First-principles data

DFT (r2SCAN) predicts that monoclinic AsCo4O4P3 [No. 8] has a formation energy per atom of -1.03 eV/atom.

SG4 predicts that orthorhombic O12Sn3SrTi4 [No. 38] (ε_[010] = -0.5%, uniaxial) (remark: doubtful) has a harmonic average of the effective mass of holes over crystal directions of 0.834 mₑ.

DFT (PBEsol) gives PdFeCo6 [Cmmm] a K_0 of 227 GPa.

DFT (PBEsol) predicts that SnGe4Te5 [Cm] (+1% uniaxial strain along [100]) has a cell length a of 7.518 angstrom, a b lattice parameter of 4.209 angstrom, a c-axis length of 17.39 angstrom, a density of 6.370 g/cc, an average nearest-neighbor distance ⟨d_NN⟩ of 2.852 angstrom and a minimum distance from Te to its nearest neighbors of 2.823 angstrom.

RPA@r²SCAN predicts that alpha-plumbous oxide has a formation energy per atom of -1.22 eV/atom. In experiments on it, the formation enthalpy is -219.1 kJ/mol (red tetragonal).

DFT (r2SCAN) predicts that W3Mo4 [Fmm2] (-1.6% uniaxial strain along [001]) has a calculated E_gap of 0.00 eV.

PET-OMat-S (machine-learned potential) gives SrCaIr2Al6 [Amm2] a softest optical mode frequency at q = 0 (negative if unstable) of 66.14 cm^-1.

DFT (PBEsol) predicts that ULa2O6 [P-3m1] has an electron band mass of 4.62 mₑ.

TASK predicts that hexagonal CsO2Y [No. 194] (at p = 10 GPa) has a calculated E_gap of 4.36 eV.

DFT (r2SCAN) gives tetragonal Pd2PtYb [No. 123] (biaxially strained by +1.6% in the (001) plane, cell otherwise fixed) an E(ε) − E(0) of 8.353 meV per atom and an average in-plane normal stress (+ tensile, − compressive) of 4.702 GPa.

DFT (PBEsol) predicts that hexagonal Co3Ta [No. 194] has a formation energy per atom of -0.27 eV/atom.

DFT (r2SCAN) predicts that tetragonal H8SrY2 [No. 123] has a K_0 of 43 GPa.

DFT (PBEsol) predicts that cubic Pb7SnTe8 [No. 225] (remark: doubtful: the gap is so narrow that the bands may be inverted) has a harmonic average of the effective mass of holes over crystal directions of 0.055 mₑ.

rVV10 predicts that monoclinic C12H12S4 [No. 14] (at p = 2 GPa) (remark: doubtful: the cell isn't fully relaxed) has a calculated E_gap of 1.15 eV.

PET-OMat-S (machine-learned potential) predicts that Ba2Fe13O22 [Cmce] (remark: without LO-TO splitting) has a top zone-centre optical mode of 669 cm^-1.

DFT (r2SCAN) gives tetragonal AgGa5In [No. 123] (ε_biax = +1.2% in the (110) plane) (remark: doubtful) an E(ε) − E(0) of -1.050 meV per atom.

DFT (r2SCAN) gives tetragonal Cl4Li2Mn [No. 121] an electron band mass of 2.39 mₑ.

TPSS predicts that cubic H6Rb3Re [No. 225] has a N(E) within ~0.2 eV of E_F of 0.610 states/eV per atom, a spin polarisation in the vicinity of the Fermi level of -100 % and a maximum atom-resolved spin moment of 0.756 μ_B.

DFT (r2SCAN) predicts that Rb2NiF5 [P4/mmm] (no spin) has a cell length a of 6.000 angstrom, a c-axis length of 3.962 angstrom, a density of 3.779 g/cc and an average nearest-neighbor distance ⟨d_NN⟩ of 2.113 angstrom.

DFT (r2SCAN) predicts that Sr3Pd [P6322] has a calculated E_gap of 0.00 eV.

mBEEF gives trigonal F6InMnV [No. 149] a net spin moment of 0.78 μB per atom.

DFT (PBEsol) gives tetragonal Ag4Nb [No. 87] a stiffness matrix element C33 of 174.3 GPa, a stiffness matrix element C44 of 56.02 GPa, a Poisson's ratio ν_H in the Hill approximation of 0.379, a polycrystalline longitudinal elastic wave velocity v_l of 4.302 km/s, a v_t (polycrystal) of 1.901 km/s and an elastic Debye temperature θ_D of 249.8 K.

hybrid DFT (HSE06) predicts that orthorhombic CN3Ti4 [No. 65] has a calculated E_gap of 0.00 eV.

PBEsol+DMFT gives NiPbH6 [R-3m] a largest screened d-shell local moment in the paramagnetic phase of 0.043 μ_B and a largest instantaneous d-shell magnetic moment of 1.001 μ_B.